First-principles data

otherwise Cl-saturated Ge(001)(2×1), reaction Ge2H6(g) → GeH3* + GeH3* (dissociative adsorption) at the two atoms of one dimer (bare Ge and bare Ge), 2.56 nm² surface cell; transition-state theory on HSE06-D3(BJ)//r²SCAN+rVV10 with a ωB97M-V cluster correction (remark: r2SCAN+rVV10 missed its lab check on barriers; a lower path may exist); log10 r (r in s⁻¹ per free site), from the gas phase at 1 Torr and 300 °C -1.8; log10 r (r in s⁻¹ per free site), from the gas phase at 1 Torr and 400 °C -1.3; log10 r (r in s⁻¹ per free site), from the gas phase at 1 Torr and 500 °C -0.9; log10(k/s⁻¹) from the adsorbed state at 300 °C 1.8; log10(k/s⁻¹) from the adsorbed state at 400 °C 3.4; log10(k/s⁻¹) from the adsorbed state at 500 °C 4.6
the gas-phase dissociative ionization e⁻ + aniline → C6H6N (SMILES [NH]c1ccccc1) + H⁺ + 2 e⁻; r²SCAN-D4//ωB97X-D3(BJ); thermochemical threshold at 0 K 17.31 eV
substitutional Mg on an In site with added H near the amorphous HfO2/amorphous In3GaZn2O8 interface, 3.2 Å from interface 1 on the amorphous In3GaZn2O8 side; HISS (remark: one site in one model; not checked against measurements); energy released on binding a free H atom, with the defect in charge state 0 both before and after 4.72 eV; detachment energy of hydrogen as a free atom when the Fermi level lies at the valence band edge of amorphous In3GaZn2O8 5.24 eV; binding energy Eb referenced to an isolated H atom, positive for a bound state, for the Fermi level at the middle of the amorphous In3GaZn2O8 band gap 4.24 eV; H binding energy with EF at the conduction band edge of a-In3GaZn2O8 (free-atom reference, positive = bound) 2.64 eV
amorphous Ga-Zn oxide (Ga:Zn = 5:1), O vacancy (charge +1; the missing O was bonded to 3 Ga and 1 Zn; nearest metals Ga at 1.6 Å, Ga at 1.9 Å, Zn at 2.6 Å, Ga at 2.8 Å and Ga at 3.6 Å); r2SCAN (remark: not checked against measurements; a learned potential made the glass; this form is never the stable one in HSE06); RMS field spread σB of the whole In, Ga and H EPR hyperfine pattern about its center of gravity 48.1 mT; standard deviation of the full EPR spectrum due to In, Ga and H hyperfine splittings excluding the largest-contributing nucleus 26.9 mT; PR_spin (fraction of cell, ≈170 atoms) 0.044
reaction iPr-amd* + HI* → HiPr-amd* + I* on Cu(111), HiPr-amd: N,N'-diisopropylacetamidine, iPr-amd: N,N'-diisopropylacetamidinate; harmonic transition-state theory on optB88-vdW//rev-vdW-DF2 (remark: the same calculation in rev-vdW-DF2 missed its lab check on barriers; probably too high; no saddle, as the path falls straight to the products); log10 of the forward rate constant in s⁻¹ at 200 °C, per site at unit coverages 13.0; log10 of the forward rate constant in s⁻¹ at 300 °C, per site at unit coverages 13.1; log10 of the forward rate constant in s⁻¹ at 400 °C, per site at unit coverages 13.1; log10 of the backward rate constant in site⁻¹ s⁻¹ at 300 °C and unit coverages -0.3
a CuInP2S6-type monolayer of CuInP2S6, at +2% biaxial strain, relaxed from a polar start, dipole pointing up; r²SCAN+rVV10 (remark: not checked against measurements); theoretical band-gap energy 1.88 eV
an isolated pair of neutral Ni and Zn atoms, lowest electronic state found; scalar-relativistic r²SCAN; HOMO eigenvalue at an interatomic distance of 1.2 Å -3.91 eV; HOMO eigenvalue at an interatomic distance of 1.3 Å -3.66 eV; HOMO eigenvalue at an interatomic distance of 1.4 Å -3.62 eV; HOMO eigenvalue at an interatomic distance of 1.5 Å -3.67 eV; HOMO eigenvalue at an interatomic distance of 1.6 Å -3.39 eV; HOMO eigenvalue at an interatomic distance of 1.8 Å -4.28 eV
penetration of atomic phosphorus into the aluminum-terminated (110) surface of Al3Ta, 1.4 P atoms/nm², from its most stable site on the surface to that 2.15 to 5 Å deep; r²SCAN+rVV10 on rescaled rev-vdW-DF2 geometries (remark: not checked against measurements; the saddle leads to a state with a displaced host atom); overall activation barrier Ea (not ZPE-corrected) 5.18 eV
Mo(110), with half a layer of O in threefold hollows (2×1), O atom (bonded to C, and to 2 Mo of the surface) of intact adsorbed acetylacetone (enol), coverage 0.89 per nm²; RPBE ΔSCF on r²SCAN+rVV10 geometries (remark: not checked against measurements; at best metastable, as a reacted form is lower); core-level O 1s binding-energy shift (relative to O bonded to C in gaseous Hacac, after adding the adsorbate-free surface's work function) -0.24 eV
N on O's site in amorphous In-Ga-Zn oxide (In:Ga:Zn = 1:3:2), at an O site originally bonded to Ga at 1.84 Å, Ga at 1.85 Å, Zn at 1.99 Å; r2SCAN (remark: a learned potential made the glass; not checked against measurements, and a related check on crystals missed; one site in one model); (+1/-1) thermodynamic transition level above the valence band edge 0.76 eV
bare Mo(110) versus amorphous SiO2 with 4.1 OH per nm², initial uptake of MoCl5 after the inhibitor aniline (100 Pa; a layer with a one-molecule gap in each cell wherever it stays), precursor at 10 Pa; transition-state theory on r²SCAN+rVV10 (no better than guessing on published processes) (remark: this method missed its lab check on sticking probabilities; first steps on ideal surfaces, not a film's selectivity; one patch of a glass that a learned potential made; the slab has a lower form; this approach missed its lab check on selectivity; uptake on Mo(110) may be too high; uptake on SiO2 may be too low); orders of magnitude by which uptake on Mo(110) is faster than on SiO2 at 250 °C 1.0; orders of magnitude by which uptake on Mo(110) is faster than on SiO2 at 400 °C 1.8; orders of magnitude by which uptake on Mo(110) is faster than on SiO2 at 550 °C 2.2
sapphire (aluminum oxide), phosphorus replacing oxygen (PO), 1E20 defects/cm3 of charge +5, P shifted off its lattice site (interstitial-like, adjacent vacancy), phonon scattering by carriers not included; HSE06 (partly with r²SCAN force constants) + T-matrix and Boltzmann transport (remark: the same calculation in r2SCAN missed its lab check on dopants that give free carriers; the defect's scattering is probably a little low); lattice thermal conductivity perpendicular to the c axis at 300 K 22.3 W/m-K; κL ∥ c at 300 K 23.4 W/m-K
aluminum phosphide (space group F-43m), slip by 1/2[1-10] on (110); LDA on r²SCAN geometries (remark: not checked against measurements); γus (normal and lateral relaxation) 1448 mJ/m²
m-ZrO2(-111) hydroxylated with 4.5 bridging OH nm⁻², reaction O-[C3H9Si]* + HfCl4 → O-HfCl3* + [C3H9Si]Cl at a full inhibitor layer of (dimethylamino)trimethylsilane (bound by SiMe3(NMe2) + H* → SiC3H9* + C2H7N; 3.0 per nm²), 10 Pa gas pressure, 1.33 nm² cell; transition-state theory on ωB97M-V//r²SCAN+rVV10 (remark: not checked against measurements; from a constrained structure, not a true saddle; the top may be a constrained point on the way into the layer; with estimated vibrations); Arrhenius Ea of the reaction from the adsorbed state at 250 °C 0.79 eV; log10 of the rate constant from the adsorbed state in s⁻¹ at 250 °C 5.0; log10 of the reverse rate constant in s⁻¹ at 250 °C 1.2; log10 of the reactive sticking probability at 250 °C -8.7
the gas-phase dissociation AlMe2(OH2)⁺ → AlMe(OH2) + CH3⁺; ωB97M-V//ωB97X-D3(BJ) (remark: not checked against measurements); dissociation energy (T = 0 K) 6.92 eV
gaseous CrO2Br, name: bromodioxochromium; r²SCAN-D4//ωB97X-D3(BJ) (remark: not checked against measurements; the double hybrid and the other functionals disagree; a ground state's spin is unsure); adiabatic ionization potential 10.11 eV